Computed values

amorphous 29ZrO2–28TiO2–23SrO–20SiO2 (mol%) by r2SCAN+rVV10 (remark: a learned potential made the glass) → Cahill–Pohl κ_min at 300 K 0.98 W/m-K, Cahill–Pohl κ_min in the high-temperature limit 1.1 W/m-K, longitudinal sound velocity 5.41 km/s, shear sound velocity 2.91 km/s
amorphous Y70Al11Zr10Hf9 oxynitride with 12% N by r2SCAN+rVV10 (remark: a learned potential made the glass) → Cahill–Pohl κ_min at 300 K 0.94 W/m-K, Cahill–Pohl κ_min in the high-temperature limit 1.1 W/m-K, longitudinal sound velocity 5.42 km/s, shear sound velocity 2.85 km/s
amorphous 66In2O3–34Ga2O3 (mol%) by r2SCAN+rVV10 (remark: a learned potential made the glass) → Cahill–Pohl κ_min at 300 K 0.93 W/m-K, Cahill–Pohl κ_min in the high-temperature limit 1.0 W/m-K, longitudinal sound velocity 5.10 km/s, shear sound velocity 2.60 km/s
amorphous 39.2SiO2–18.2B2O3–16.9Al2O3–25.7GeO2 (mol%) by r2SCAN+rVV10 (remark: a learned potential made the glass) → Cahill–Pohl κ_min at 300 K 0.99 W/m-K, Cahill–Pohl κ_min in the high-temperature limit 1.1 W/m-K, longitudinal sound velocity 5.30 km/s, shear sound velocity 3.01 km/s
amorphous 63.9In2O3–36.1ZnO (mol%) by r2SCAN+rVV10 (remark: a learned potential made the glass) → Cahill–Pohl κ_min at 300 K 0.90 W/m-K, Cahill–Pohl κ_min in the high-temperature limit 1.0 W/m-K, longitudinal sound velocity 5.05 km/s, shear sound velocity 2.47 km/s
amorphous Sb14Te86 by r2SCAN+rVV10 (remark: a learned potential made the glass; its conductivities tend to be high) → Cahill–Pohl κ_min at 300 K 0.22 W/m-K, Cahill–Pohl κ_min in the high-temperature limit 0.22 W/m-K, longitudinal sound velocity 2.12 km/s, shear sound velocity 1.14 km/s
amorphous Ge42As28Se30 by r2SCAN+rVV10 (remark: a learned potential made the glass; its conductivities tend to be high) → Cahill–Pohl κ_min at 300 K 0.41 W/m-K, Cahill–Pohl κ_min in the high-temperature limit 0.43 W/m-K, longitudinal sound velocity 3.12 km/s, shear sound velocity 1.77 km/s
amorphous Ge28Ga19Se53 by r2SCAN+rVV10 (remark: a learned potential made the glass; its conductivities tend to be high) → Cahill–Pohl κ_min at 300 K 0.38 W/m-K, Cahill–Pohl κ_min in the high-temperature limit 0.39 W/m-K, longitudinal sound velocity 2.94 km/s, shear sound velocity 1.63 km/s